Computed values

Crystal  Case  Method  Remark  Surface stress f along the 6.08 Å cell axis (f > 0 for tension) [N/m]  Transverse surface stress (90° to the 6.08 Å cell axis, tensile > 0) [N/m]  abs. shear surface stress (along the 6.08 Å cell axis) [N/m]
β-Ga$_{2}$O$_{3}$(001) slab in vacuum (6 cation layers, bulk space group C2/m)  indexed on a 12.2 × 3.0 × 5.8 Å cell, 2×1 cell, with 2 NH3 taken up on each face per 37 Å² cell  r2SCAN+rVV10  not checked against measurements  -1.13  -1.17  0.83